First-principles data

At the HSE03 level, hafnium tungsten oxide (HfWO5) [Pmn2_1, no. 31] shows a computed smallest direct gap of 2.032 eV.

At the MACE-MPA-0+D3(BJ) (machine-learned potential) level, MoWS2Te2 [P-6m2] (+0.75% biaxial strain in the (0001) plane) shows a lowest optical phonon at the zone centre (negative if imaginary) of 15.68 cm⁻¹.

At the DFT-PBE level, cesium gold selenide (CsAuSe) [Cmcm, no. 63] (ε_[100] = +1.2%, uniaxial) shows an energy relative to the unstrained cell of 0.437 meV/atom and a uniaxial stress, positive in tension of 0.318 GPa.

According to r²SCAN+rVV10, tin tungsten telluride (SnWTe4) [P3m1, no. 156] has a volume of 30 Å³ per atom.

At the HSE06@PBE level, Rb2PtC2 [P-3m1] (on the lattice of K2PtC2) shows a computed smallest direct gap of 2.018 eV.

According to DFT (LDA), CdNiCl4 [C2/m] (+2.4% uniaxial strain along [010]) has a volume of 20 Å³ per atom.

At the DFT-PBEsol level, gold copper oxide (AuCuO4) [Amm2, no. 38] shows a density of 8.217 g/cm³, a mean distance to the nearest neighbour of 1.940 Å, a lattice constant a of 4.467 Å, a lattice constant b of 2.946 Å, a lattice constant c of 9.966 Å and a mean distance from the Au site to its 6 nearest neighbours of 2.100 Å.

According to PET-MAD-S 1.6 (machine-learned potential), SnBaO2S [P4/mmm, no. 123] has a volume of 18 Å³ per atom.